Computed values

With rev-vdW-DF2 on r²SCAN+rVV10 geometries, we obtain for single Co atom on freestanding 1H-WSe<sub>2</sub> monolayer with one Se vacancy in the top Se layer (remark: not checked against measurements) a penetration barrier from above, relative to the landing site of 2.65 eV and a bottom-to-top penetration barrier (E<sub>b</sub>) from the as-landed adsorbed state of 0.77 eV.
Calculations on one Mg atom on free-standing pristine graphene with RPBE on r²SCAN+rVV10 geometries (remark: not checked against measurements) yield a penetration barrier through the sheet from the landing site of 9.89 eV.
With rev-vdW-DF2 on r²SCAN+rVV10 geometries, we obtain for single Zn adatom on a free-standing pristine 1H-WSe<sub>2</sub> monolayer (remark: not checked against measurements) a penetration barrier through the sheet from the landing site of 4.42 eV.
Calculations on a single Pt atom on unsupported pristine monolayer hexagonal BN at 4% equibiaxial tensile strain with RPBE on r²SCAN+rVV10 geometries (remark: not checked against measurements) yield a penetration barrier through the sheet from the landing site of 4.84 eV.
Calculations on one Pd atom on free-standing monolayer h-BN with a single B vacancy with HSE06+rVV10 on r²SCAN+rVV10 geometries (remark: not checked against measurements; leaving the opening costs more) yield a penetration barrier through the sheet from the landing site of 1.65 eV.
With r²SCAN+rVV10, we obtain for single Ta atom on freestanding monolayer 1H-MoS<sub>2</sub> with a top-and-bottom S pair both substituted by O (remark: not checked against measurements) a penetration barrier through the sheet from the landing site of 1.79 eV.
Calculations on single Sn atom on freestanding monolayer 1H-WS<sub>2</sub> with one W and three adjacent S atoms removed from the upper face with r²SCAN+rVV10 (remark: not checked against measurements; leaving the opening costs more) yield a penetration barrier from above, relative to the landing site of 0.65 eV and a bottom-to-top penetration barrier (E<sub>b</sub>) from the as-landed adsorbed state of 0.87 eV.
Calculations on lone lithium adatom on suspended monolayer graphene with a single C vacancy whose 3 bordering atoms are all nitrogen substitutionals with rev-vdW-DF2 on r²SCAN+rVV10 geometries (remark: not checked against measurements; leaving the opening costs more) yield a penetration barrier through the sheet from the landing site of 1.16 eV.
Calculations on Co adatom on a free-standing 1H-WS<sub>2</sub> monolayer with two neighbouring V_S2 column vacancies, top and bottom S missing in each with rev-vdW-DF2 on r²SCAN+rVV10 geometries (remark: not checked against measurements; assumes that the spin changes freely) yield a penetration barrier through the sheet from the landing site of 1.36 eV.
With RPBE on r²SCAN+rVV10 geometries, we obtain for Ti adatom on a free-standing 1H-MoSe<sub>2</sub> monolayer with a V_Se2 column vacancy (top and bottom Se of the same column missing) (remark: not checked against measurements; leaving the opening costs more) a penetration barrier through the sheet from the landing site of 2.27 eV.
With r²SCAN+rVV10, we obtain for single rhenium atom on free-standing graphene with a triple vacancy (remark: not checked against measurements; leaving the opening costs more) a penetration barrier through the sheet from the landing site of 0.25 eV.
With RPBE on r²SCAN+rVV10 geometries, we obtain for a lone Pt atom on free-standing graphene with a single C vacancy, strained by +2% biaxially (remark: not checked against measurements; leaving the opening costs more) a penetration barrier through the sheet from the landing site of 2.71 eV.